First-principles data

ωB97X-D3(BJ) run on gaseous Si(OMe)3(acac)⁻, doublet, anion of: (acetylacetonato)trimethoxysilane finished: highest Hirshfeld spin density on a single methoxy group = 0.01, Hirshfeld spin population on the acac ligand = 0.96